Calculated properties

According to hybrid DFT (HSE06), AgAlLiSc [#216] has a longitudinal speed of sound in a polycrystal of 5.737 km/s, a transverse speed of sound in a polycrystal of 3.437 km/s and an elastic Debye temperature of 440.9 K.